non-crystalline SiO2 carrying 4.1 Si-CH3 terminations per nm² of surface, C atom (in a molecule with no bond to the surface; bonded to H, C and N; 0.6 Å below the adsorbate-free surface's top heavy atom) of intact adsorbed imidazole, coverage 0.69 per nm²
functional: r2SCAN on r2SCAN+rVV10 geometries
remark: one small patch, and a learned potential made the glass
Bader effective charge of carbon in the ground state: 0.43 e
q_Bader(C) with the core hole (hole charge included): -0.77 e
Bader electrons gained by the adsorbate upon core-hole creation (overestimates the charge transfer): 0.08

4H-SiC (P6_3mc), magnesium on the silicon site (MgSi), 4H polytype, charge -2, on the Si site with 4 C at 1.88 to 1.89 Å, atom: C with 3 Si at 1.81 Å and 1 Mg at 2.08 Å, 2.1 Å from the defect
functional: r²SCAN
ground-state partial charge on carbon from Bader analysis: -2.76 e
defect-induced change in the Bader charge on carbon: -0.03 e

clean wurtzite ZnO(10-10), C atom (in C2H6N; bonded to 3 H and N; one of 2 alike) of the adsorbed product of the step SiMe3(NMe2) → SiMe3* + NMe2*, coverage 0.75 per nm²
functional: r2SCAN on r2SCAN+rVV10 geometries
remark: the product may have lower forms
Bader effective charge of carbon in the ground state: 0.43 e
q_Bader(C) with the core hole (hole charge included): -0.79 e
Bader electrons gained by the adsorbate upon core-hole creation (overestimates the charge transfer): 0.22
max–min spread in initial-state C 1s chemical shifts among like atoms: 0.19 eV

an extra C atom in amorphous W2N, in one cell, at the most stable site, with nearby atoms W 2.12, W 2.14, W 2.16, W 2.17, W 2.18, W 2.19 Å away
functional: r²SCAN
remark: a learned potential made the glass
C Bader charge: -1.68 e
est. partial vol. of C: 4.0 Å³
max. host atom displacement (W moves most): 0.14 Å

unfunctionalized (0001) face of hexagonal La2O3, C atom (in C3H9Si; bonded to 3 H and Si; one of 2 alike) of the adsorbed product of the step SiMe3(NMe2) → SiMe3* + NMe2*, coverage 0.83 per nm²
functional: r2SCAN on r2SCAN+rVV10 geometries
remark: the product may have lower forms; a little less sure, as it converged slowly
q_Bader(C) with the core hole (hole charge included): -1.42 e
Bader electrons gained by the adsorbate upon core-hole creation (overestimates the charge transfer): 0.14

fluorinated (-111) face of monoclinic-phase HfO2 carrying 18.3 fluorine atoms per square nanometer, C atom (in CH3Al; bonded to 3 H and Al) of reacted AlMe3 (split into CH3Al (on F) and C2H6 (with no bond to the surface)), coverage 0.76 per nm²
functional: r2SCAN on r2SCAN+rVV10 geometries
remark: the surface is metastable, as it has a lower form; other products may be lower
Bader effective charge of carbon in the ground state: -0.78 e
q_Bader(C) with the core hole (hole charge included): -1.40 e
Bader electrons gained by the adsorbate upon core-hole creation (overestimates the charge transfer): 0.11

pristine Ru(0001), C atom (bonded to 2 H, C and Ru) of intact adsorbed RuCpEt(CO)2, coverage 0.99 per nm²
functional: r2SCAN on r2SCAN+rVV10 geometries
remark: at best metastable, as a reacted form is lower
Bader effective charge of carbon in the ground state: -0.14 e
q_Bader(C) with the core hole (hole charge included): -1.05 e
Bader electrons gained by the adsorbate upon core-hole creation (overestimates the charge transfer): 0.73

H-covered Ge(100)-p(2×1) with all dimers doubly occupied (one H per dimer Ge), C atom (in C9H24HfN3; bonded to 3 H and C; one of 3 alike) of the adsorbed product of the step Ge-H* + Hf(NEtMe)4 → Ge-Hf(NEtMe)3* + HNEtMe, coverage 0.78 per nm²
functional: r2SCAN on r2SCAN+rVV10 geometries
remark: the product may have lower forms
Bader effective charge of carbon in the ground state: 0.00 e
q_Bader(C) with the core hole (hole charge included): -1.10 e
Bader electrons gained by the adsorbate upon core-hole creation (overestimates the charge transfer): 0.14
max–min spread in initial-state C 1s chemical shifts among like atoms: 0.08 eV

bare Cu(111), C atom (bonded to H and 2 C; one of 2 alike) of intact adsorbed thiophene, coverage 1.14 per nm²
functional: r2SCAN on r2SCAN+rVV10 geometries
Bader effective charge of carbon in the ground state: 0.02 e
q_Bader(C) with the core hole (hole charge included): -1.25 e
Bader electrons gained by the adsorbate upon core-hole creation (overestimates the charge transfer): 0.70

clean (110) surface of RuAl, C atom (bonded to 2 H, C and Zn, and to Ru of the surface; one of 2 alike) of intact adsorbed ZnEt2, coverage 1.00 per nm²
functional: r2SCAN on r2SCAN+rVV10 geometries
remark: at best metastable, as a reacted form is lower
Bader effective charge of carbon in the ground state: -0.35 e
q_Bader(C) with the core hole (hole charge included): -1.13 e
Bader electrons gained by the adsorbate upon core-hole creation (overestimates the charge transfer): 0.62

bare TiN(100), C atom (in C3H5O2; bonded to 2 O and C) of reacted EtCOOH (split into C3H5O2 (on Ti) and H (on Ti)), coverage 0.86 per nm²
functional: r2SCAN on r2SCAN+rVV10 geometries
remark: other products may be lower
Bader effective charge of carbon in the ground state: 1.64 e
q_Bader(C) with the core hole (hole charge included): 0.39 e
Bader electrons gained by the adsorbate upon core-hole creation (overestimates the charge transfer): 0.92

bare NiAl(110), C atom (bonded to 3 H and O) of intact adsorbed SiMe3(OMe), coverage 1.08 per nm²
functional: r2SCAN on r2SCAN+rVV10 geometries
remark: the hole is probably overscreened in this small cell
q_Bader(C) with the core hole (hole charge included): -0.64 e
Bader electrons gained by the adsorbate upon core-hole creation (overestimates the charge transfer): 0.39

bare a-InGaZnO4, C atom (in C5HF6O2; bonded to O and 2 C; one of 2 alike) of reacted hexafluoroacetylacetone (enol) (split into C5HF6O2 (on In and Zn) and H (on O)), coverage 0.86 per nm²
functional: r2SCAN on r2SCAN+rVV10 geometries
remark: one small patch, and a learned potential made the glass; other products may be lower; less sure, as electrons probably drifted into a level that the hole pulls down
q_Bader(C) with the core hole (hole charge included): -0.19 e
Bader electrons gained by the adsorbate upon core-hole creation (overestimates the charge transfer): 0.38

beta-Si3N4 (P63/m), C on N's site, charge +1, on the N site with 3 Si at 1.73 Å, atom: C with 1 N at 1.73 Å and 3 Si at 1.90 Å, part of the defect
functional: r²SCAN
ground-state partial charge on carbon from Bader analysis: -1.79 e

bare Ir(111), C atom (in C14H17Ru; bonded to 3 C and Ru) of reacted Ru(EtCp)2 (split into C14H17Ru (on Ir) and H (on Ir)), coverage 0.98 per nm²
functional: r2SCAN on r2SCAN+rVV10 geometries
remark: other products may be lower
Bader effective charge of carbon in the ground state: -0.13 e
q_Bader(C) with the core hole (hole charge included): -1.19 e
Bader electrons gained by the adsorbate upon core-hole creation (overestimates the charge transfer): 0.86

As1 Ga1 (F-43m), carbon replacing arsenic at the intrinsic stacking fault on the (111) plane, charge -1
functional: r2SCAN (VASP)
carbon Bader net charge at the nearest site to the fault plane: -1.3 e
minimum C–Ga separation for the site nearest the fault plane: 2.051 Å
off-center displacement of C at the site closest to the fault plane: 0.01 Å
net atomic charge of C from Bader analysis, far from the fault: -1.3 e
smallest carbon–gallium separation well away from the fault: 2.050 Å
off-center displacement of C far from the fault: 0.00 Å

O-covered Mo(110) (0.50 ML, threefold sites, 2×1), C atom (bonded to H, C and N; one of 2 alike) of intact adsorbed 1,3-dimethylimidazol-2-ylidene, coverage 0.89 per nm²
functional: r2SCAN on r2SCAN+rVV10 geometries
Bader effective charge of carbon in the ground state: 0.47 e
q_Bader(C) with the core hole (hole charge included): -0.84 e
Bader electrons gained by the adsorbate upon core-hole creation (overestimates the charge transfer): 0.66

Al1 N1, aluminum monovacancy adjacent to carbon on the nitrogen site (VAl–CN), charge -2, atom: C with 3 Al at 1.92 Å, part of the defect
functional: r²SCAN
ground-state partial charge on carbon from Bader analysis: -1.83 e

Al2O3(0001) (α phase, clean surface), C atom (bonded to 3 H and Si; one of 3 alike) of intact adsorbed SiHMe3, coverage 0.73 per nm²
functional: r2SCAN on r2SCAN+rVV10 geometries
remark: at best metastable, as a reacted form is lower
Bader effective charge of carbon in the ground state: -0.82 e
q_Bader(C) with the core hole (hole charge included): -1.45 e
Bader electrons gained by the adsorbate upon core-hole creation (overestimates the charge transfer): 0.07
max–min spread in initial-state C 1s chemical shifts among like atoms: 0.31 eV

monoclinic HfO2(001) between TaC(001) electrodes, C atom (bonded to 5 Ta at 2.16 to 2.31 Å; in the electrode's outer plane) in a stack
functional: r²SCAN
remark: one small model of the interface
Bader atomic charge QB(C) in the electronic ground state: -1.79 e

bare W(110), C atom (bonded to 3 H and C) of intact adsorbed acetic acid, coverage 0.88 per nm²
functional: r2SCAN on r2SCAN+rVV10 geometries
remark: at best metastable, as a reacted form is lower
Bader effective charge of carbon in the ground state: -0.04 e
q_Bader(C) with the core hole (hole charge included): -1.12 e
Bader electrons gained by the adsorbate upon core-hole creation (overestimates the charge transfer): 0.45

bare Si(100), with buckled dimers (p(2×2)), C atom (bonded to H and 2 C) of intact adsorbed hexafluoroacetylacetone (enol), coverage 0.85 per nm²
functional: r2SCAN on r2SCAN+rVV10 geometries
remark: less sure, as electrons probably drifted into a level that the hole pulls down
q_Bader(C) with the core hole (hole charge included): -1.21 e
Bader electrons gained by the adsorbate upon core-hole creation (overestimates the charge transfer): 0.28

hydroxylated monoclinic ZrO2(-111), with 4.5 bridging OH per nm², C atom (bonded to 2 H, C and S) of intact adsorbed EtSH, coverage 0.75 per nm²
functional: r2SCAN on r2SCAN+rVV10 geometries
remark: at best metastable, as a reacted form is lower
Bader effective charge of carbon in the ground state: -0.04 e
q_Bader(C) with the core hole (hole charge included): -1.08 e
Bader electrons gained by the adsorbate upon core-hole creation (overestimates the charge transfer): 0.14

pristine Al(111), C atom (bonded to 3 H and C) of intact adsorbed EtSH, coverage 0.91 per nm²
functional: r2SCAN on r2SCAN+rVV10 geometries
Bader effective charge of carbon in the ground state: 0.04 e